Calculated properties

formula & symmetry & case & functional & ¹³C hyperfine A-tensor eigenvalue closest to zero [MHz] & middle principal component of the carbon-13 HFC tensor (ordered by magnitude) [MHz] & largest-magnitude principal value of the ¹³C hyperfine tensor [MHz] & part of the ¹³C hyperfine constant a_iso due to core-electron spin polarization [MHz] \\
\hline
4H-SiC & P63mc & substitutional Be on the Si site next to substitutional Cl on the C site, 4H polytype, charge 0, spin 1/2, on the hexagonal site of C and the quasi-cubic site of Si, about C1 symmetry, nucleus: C with 4 Si at 1.88 to 1.90 Å, 4.4 Å from the atom with the most spin & hybrid DFT (HSE06) & 23.4 & 23.5 & 28.1 & -1.04 \\
diamond (C) & - & substitutional B next to substitutional Sn, charge 0, spin 1/2, about C3v symmetry, nucleus: C with 4 C at 1.52 to 1.55 Å, 5.47 Å from the atom with the most spin, mean of 3 alike & hybrid DFT (HSE06) & 3.19 & 3.31 & 5.70 & -0.67 \\